Simulation summary

According to PBEsol ΔSCF on r2SCAN+rVV10 geometries, an F atom (bonded to Hf of the surface) of reacted NF3 (split into FNO (with O from the slab, with no bond to the surface) and 2 × F (on Hf)) on (1̄11)-oriented monoclinic HfO₂ with a hydroxylated surface holding 2.3 terminal OH, 2.3 bridged OH and 2.3 H₂O per square nanometre (surface coverage 0.76 nm⁻²) (remark: its lab check passed, but had no case like this; other products may be lower) has a F 1s core ionization energy (relative to the vacuum level of the surface with no adsorbate, calibrated using one experimental peak) of 688.59 eV. At the HSE06 ΔSCF on r2SCAN+rVV10 geometries level, an F atom (bonded to Si of the surface; F-surface Si 1.64 Å) of reacted XeF2 (split into Xe (with no bond to the surface) and 2 × F (on Si)) on Cl-terminated Si(111) (one Cl per top-layer Si atom) (surface coverage 0.87 nm⁻²) (remark: its lab check passed, but had no case like this; other products may be lower) shows a F 1s core ionization energy (relative to the vacuum level of the surface with no adsorbate, calibrated using one experimental peak) of 691.54 eV. According to HSE06 ΔSCF on r2SCAN+rVV10 geometries, an F atom (bonded to Si of the surface) of reacted WF6 (split into F5W (on Ge and Si) and F (on Si)) on p(2×2) asymmetric-dimer phase of clean Si₀.₅Ge₀.₅(100) (surface coverage 0.82 nm⁻²) (remark: its lab check passed, but had no case like this; one random arrangement of the alloy; other products may be lower; less sure, as electrons probably drifted into a level that the hole pulls down) has a F 1s core ionization energy (relative to the vacuum level of the surface with no adsorbate, calibrated using one experimental peak) of 690.13 eV. At the PBEsol ΔSCF on r2SCAN+rVV10 geometries level, an F atom (in BF2; bonded to B) of reacted BF3 (split into BF2 (on N and Si) and F (on Si)) on clean β-Si₃N₄(0001) surface (surface coverage 0.67 nm⁻²) (remark: its lab check passed, but had no case like this; the surface is metastable, as it has a lower form; other products may be lower) shows a F 1s core ionization energy (relative to the vacuum level of the surface with no adsorbate, calibrated using one experimental peak) of 693.71 eV. According to PBEsol ΔSCF on r2SCAN+rVV10 geometries, an F atom (bonded to Si of the surface) of adsorbed atomic F on amorphous SiO₂ with 4.1 OH groups/nm² (surface coverage 0.69 nm⁻²) (remark: its lab check passed, but had no case like this; one small patch, and a learned potential made the glass; the surface is metastable, as it has a lower form; a bond of the surface opens) has a F 1s core ionization energy (relative to the vacuum level of the surface with no adsorbate, calibrated using one experimental peak) of 692.91 eV. At the HSE06 ΔSCF on r2SCAN+rVV10 geometries level, a surface F atom (bonded to Al, and to Mo of the adsorbate; 0.1 Å below the adsorbate-free surface's top heavy atom) beside intact adsorbed MoO2Cl2 on AlN(0001), with three F for every four top Al atoms (coverage 1.00 per nm²) (remark: its lab check passed, but had no case like this; the slab has an unscreened polarization field; the slab's own field lowers the top's lines by roughly 0.55 eV against the substrate's; a bond of the surface opens) shows a F 1s core ionization energy (relative to the vacuum level of the surface with no adsorbate, calibrated using one experimental peak) of 691.76 eV.